compound	method	remark	result
a-Si$_{32.4}$Zr$_{1.7}$O$_{61.3}$N$_{4.6}$	r2SCAN with HSE06's shift	a learned potential made the glass	computed Tauc gap 5.58 eV; refractive index at 633 nm 1.548
a-As$_2$Te$_3$	r2SCAN with HSE06's shift	a learned potential made the glass; this method failed a lab check: Tauc gap, between like materials	computed Tauc gap 0.762 eV
a-Ti-Ta-Al-O (cation ratio Ti:Ta:Al = 75:15:10)	r2SCAN with HSE06's shift	a learned potential made the glass	computed Tauc gap 4.11 eV; refractive index at 633 nm 2.336
a-Si$_{24.1}$Mg$_{6.6}$Y$_{4.3}$B$_{3.9}$O$_{48.8}$N$_{12.2}$	r2SCAN with HSE06's shift	a learned potential made the glass	computed Tauc gap 5.17 eV; refractive index at 633 nm 1.686
amorphous Ti69Hf23Ta8 oxide	r2SCAN with HSE06's shift	a learned potential made the glass	computed Tauc gap 4.09 eV; refractive index at 633 nm 2.314
a-Si$_{31.9}$Ca$_8$O$_{36.7}$N$_{23.4}$	r2SCAN with HSE06's shift	a learned potential made the glass	computed Tauc gap 5.46 eV; refractive index at 633 nm 1.745
amorphous germanium-antimony-tellurium-sulfur (30 at.% Ge, 28 at.% Sb, 9 at.% Te and 33 at.% S)	r2SCAN with HSE06's shift	a learned potential made the glass; this method failed a lab check: Tauc gap, between like materials	computed Tauc gap 0.686 eV
amorphous Ag5Te66S29	r2SCAN with HSE06's shift	a learned potential made the glass; this method failed a lab check: Tauc gap, between like materials	computed Tauc gap 0.473 eV
a-Al-B-Ca-O (cation ratio Al:B:Ca = 51:28:21)	r2SCAN with HSE06's shift	a learned potential made the glass	computed Tauc gap 6.24 eV; refractive index at 633 nm 1.622
amorphous Al61Mg39 oxynitride with 47% N	r2SCAN with HSE06's shift	a learned potential made the glass	computed Tauc gap 3.45 eV; refractive index at 633 nm 1.893
a-Si-Na-Mg-P-O (cation ratio Si:Na:Mg:P = 72:12:8:8)	r2SCAN with HSE06's shift	a learned potential made the glass	computed Tauc gap 6.91 eV; refractive index at 633 nm 1.487
amorphous germanium-tellurium (24 at.% Ge and 76 at.% Te)	r2SCAN with HSE06's shift	a learned potential made the glass; this method failed a lab check: Tauc gap, between like materials	computed Tauc gap 0.671 eV
a-Hf-Si-Zr-Mg-O (cation ratio Hf:Si:Zr:Mg = 47:31:13:9)	r2SCAN with HSE06's shift	a learned potential made the glass	computed Tauc gap 5.67 eV; refractive index at 633 nm 1.903
amorphous Mg-doped SiO$_2$ (7 cation % Mg)	r2SCAN with HSE06's shift	a learned potential made the glass	computed Tauc gap 7.51 eV; refractive index at 633 nm 1.468
a-Al-Mg-O (cation ratio Al:Mg = 67:33)	r2SCAN with HSE06's shift	a learned potential made the glass	computed Tauc gap 5.14 eV; refractive index at 633 nm 1.654
Hf0.58Si0.3Al0.12O1.32N0.42 glass	r2SCAN with HSE06's shift	a learned potential made the glass	computed Tauc gap 4.11 eV; refractive index at 633 nm 2.024